When a single molybdenum adatom on W(110) whose surface layer is a quarter Ni is calculated with r2SCAN+rVV10 (remark: the added element's arrangement is assumed), the energy change for site exchange with a surface atom is -1.002 eV.